First-principles data

HSE06 predicts that the Mg_Al-Mg_Al associate in α-Al2O3 (lowest-energy configuration for each charge state) (remark: the supercell may bias an open shell's anisotropy; not checked against measurements) has a change in formation energy at a hydrostatic volume change of -1.5% (charge -1, Fermi level at the valence band top) of 240 meV, a change in formation energy at a hydrostatic volume change of +1.5% (charge -1, Fermi level at the valence band top) of -242 meV, a change in formation energy at -2% biaxial strain in the (001) plane (charge -1, Fermi level at the valence band top) of 417 meV, a change in formation energy at +2% biaxial strain in the (001) plane (charge -1, Fermi level at the valence band top) of -692 meV, a change in formation energy at -1% strain under uniaxial stress along [100] in the most favourable orientation (charge -1, Fermi level at the valence band top) of 58 meV and a change in formation energy at +1% strain under uniaxial stress along [100] in the most favourable orientation (charge -1, Fermi level at the valence band top) of -136 meV.